Calculated properties

Task: estimate the ωB97M-V//r2SCAN+rVV10 result for TiBr4 adsorbed on α-cristobalite SiO2(101) with 2.4 OSiMe3 and 2.4 OH per nm² (coverage 0.61 per nm², intact) (remark: not checked against measurements; distant slab atoms move, so it may depend on the cell's size; one of several forms of this termination).
Answer: adsorption energy (negative if bound) -0.73 eV

Task: estimate the rev-vdW-DF2//r2SCAN+rVV10 result for atomic N adsorbed on chlorinated monoclinic HfO2(-111), with 2.3 terminal Cl and 6.9 bridging Cl per nm² (coverage 0.76 per nm²) (remark: not checked against measurements; at best metastable, as a reacted form is lower in r2SCAN+rVV10).
Answer: adsorption energy (negative if bound) -1.21 eV and adsorption energy (against half a free N2 molecule) 3.95 eV

Q: What does RPBE-D3//r2SCAN+rVV10 give for EtNH2 adsorbed on β-Si3N4(0001) with 6.0 NH2 and 6.0 NH per nm² (coverage 0.67 per nm², intact) (remark: not checked against measurements)?
A: The adsorption energy (negative if bound) is -0.41 eV.

Q: What does r2SCAN+rVV10//rev-vdW-DF2 give for CH3CH2I* on Ir(111) (remark: the same calculation in rev-vdW-DF2 missed its lab check)?
A: The adsorption energy (negative if bound) is -1.42 eV and the formation energy (against CH4(g), HI(g) and H2(g)) is -0.03 eV.

Q: What does r2SCAN+rVV10//rev-vdW-DF2 give for SiHF3* on Ru(0001) (remark: the same calculation in rev-vdW-DF2 missed its lab check)?
A: The adsorption energy (negative if bound) is -0.33 eV and the formation energy (against HF(g), SiH4(g) and H2(g)) is -4.49 eV.

Q: What does rev-vdW-DF2//r2SCAN+rVV10 give for 2,2,6,6-tetramethyl-3,5-heptanedione (enol) adsorbed on Si(100)-(2×1), with one H on each dimer atom (coverage 0.42 per nm², intact) (remark: not checked against measurements; at best metastable, as a reacted form is lower in r2SCAN+rVV10)?
A: The adsorption energy (negative if bound) is -0.50 eV.

Q: What does rev-vdW-DF2//r2SCAN+rVV10 give for TaCl5 on a chlorinated rutile TiO2(110) slab with 2.6 terminal and 2.6 bridging Cl per square nanometre (coverage 0.87 per nm², intact) (remark: not checked against measurements; depends on the slab's thickness)?
A: The adsorption energy (negative if bound) is -0.85 eV.

Q: What does r2SCAN+rVV10 give for adsorbed SiH2Br2 on hydroxylated alpha-Al2O3(0001), 15.3 bridging OH/nm² (coverage 0.73 per nm², intact) (remark: not checked against measurements)?
A: The adsorption energy (negative if bound) is -0.70 eV.

Q: What does vdW-DF2 give for RuCp2 adsorbed on bare RuO2(110) (coverage 0.85 per nm², intact) (remark: the same calculation in r2SCAN+rVV10 missed its lab check)?
A: The adsorption energy (negative if bound) is -0.94 eV.

Q: What does optB88-vdW//rev-vdW-DF2 give for Si2H6* on TaSi2(10-12) (Si-terminated) with 6.5 I per nm² pre-adsorbed (1.53 nm² cell) (remark: the same calculation in rev-vdW-DF2 missed its lab check on clean surfaces; the surface itself rearranges; an adsorbed state may be short-lived; the search may have missed a lower arrangement of the layer)?
A: The adsorption energy (negative if bound) is -0.41 eV.

Q: What does rev-vdW-DF2//r2SCAN+rVV10 give for ZrCp(NMe2)3 adsorbed on bare AlN(10-10) (coverage 0.59 per nm², intact) (remark: not checked against measurements; partly dissociated, with a bond stretched by over 18%; at best metastable, as a reacted form is lower in r2SCAN+rVV10)?
A: The adsorption energy (negative if bound) is -3.93 eV.

Q: What does RPBE-D3//r2SCAN+rVV10 give for aniline adsorbed on hydroxylated wurtzite ZnO(10-10), with 3.0 terminal OH, 3.0 bridging OH and 3.0 H2O per nm² (coverage 0.75 per nm², intact) (remark: not checked against measurements)?
A: The adsorption energy (negative if bound) is -0.79 eV.